DFT results

K3ZnF6 (P-1, #2), -3% (001) biaxial strain by DFT-PBEsol -> strain energy per atom 3.029 meV per atom, average of the two in-plane principal stresses (tension taken as positive) -1.036 GPa
CrAu3 (Pm-3m, #221) by DFT-HSE06 -> mean density of states in a window of roughly ±0.2 eV centred on EF 0.236 states/eV per atom, spin polarisation of the electronic states near the Fermi level -33.14 %, maximum spin magnetic moment on a single atom 4.009 μ_B
MnCoPtNi (Pmmm), +1.5% biaxial strain in the (001) plane by r2SCAN+rVV10 -> mean density of states in a window of roughly ±0.2 eV centred on EF 0.509 states/eV per atom, average electron speed at the Fermi level 5.175 10⁵ m/s, spin polarisation of the electronic states near the Fermi level -31.31 %, maximum spin magnetic moment on a single atom 3.873 μ_B
Ag2InAlO4 (P-3m1) by MACE-MPA-0+D3(BJ) (machine-learned potential) -> volume per atom 13 A^3/atom
ordered Ba0.5Sr0.5In (P4/mmm, #123) by DFT-PBEsol -> wavenumber of the lowest-lying optical phonon at the Brillouin zone centre (negative if imaginary) 68.79 cm-1
PdAuIn2 (P-3m1, #164), +1.5% (0001) biaxial strain by r2SCAN-L -> volume per atom 22 A^3/atom
MgCdZn2Se4 (R3m, #160) by DSH -> theoretical Eg^dir 2.724 eV
CaY2SnN (P4/mmm, #123) by DFT-r2SCAN -> lattice parameter a 4.791 Å, length of lattice vector c 4.842 Å, density ρ 5.238 g/cm^3, mean nearest-neighbour distance 2.599 Å